- a-InGaZnO4 obtained at a quenching rate of 270 K ps⁻¹, Ga atom (bonded to 4 O; 3.71 Å from the defect) at an O vacancy holding one H (charge +1; as H on metal; the missing O was bonded to 2 In and 1 Zn; nearest metals Zn at 1.9 Å, In at 2.1 Å, In at 2.3 Å, Ga at 3.2 Å and Ga at 3.3 Å): DFT-r2SCAN (remark: not checked against measurements; a learned potential made the glass; without the cell's charged background, about 0.2 eV higher per unit of positive charge; with the core hole its sign may differ) initial-state gallium 1s core-electron binding energy minus its mean value in the film without defects -0.01 eV, Ga 1s binding energy shift in the initial-state approximation, relative to the same atom without the defect 0.08 eV